Simulation summary

| Formula | System | Functional | Remark | Gallium 2p core-level binding energy minus its mean value in the film without defects [eV] |
|---|---|---|---|---|
| low-density a-InGaZnO4 (ρ = 5.24 g/cm³) | Ga atom (neighbours O at 1.85, 1.87, 1.96 and 2.11 Å; H at 1.61 Å; nearest metal Ga at 2.72 Å; 1.61 Å from the defect) at interstitial H (charge -1; as H on metal; nearest metals Ga at 1.6 Å, Ga at 1.8 Å, Ga at 2.6 Å, Zn at 2.7 Å and Zn at 3.4 Å) | LAK ΔSCF on r²SCAN geometries | not checked against measurements; a learned potential made the glass; usually not the lowest form at this charge; without the cell's charged background, about 0.2 eV higher per unit of positive charge | -0.22 |